Calculated properties

According to r²SCAN, interstitial B at the (114)[1-10] symmetric tilt grain boundary in C11b WSi2 (one solute atom per 0.82 nm²) (remark: not checked against measurements) has a segregation energy at the most stable site, relative to an interstitial site in bulk WSi2 (negative = favourable) of -1.85 eV.